DFT results

DFT-r2SCAN gives S at infinite dilution in HfTaN2 (space group Pbcm) a heat of solution of S on N's site of 0.87 eV, a heat of solution of S on N's site at saturation of 3.18 eV and a change of volume by one atom of S on N's site of 10.4 Å³.